## gaseous Ge(OEt)4, name: tetraethoxygermane
PBE0-D3(BJ)//ωB97X-D3(BJ) results
remark: not checked against measurements; the ion is at best metastable
adiabatic electron affinity: 0.01 eV
anion vertical detachment energy: 2.00 eV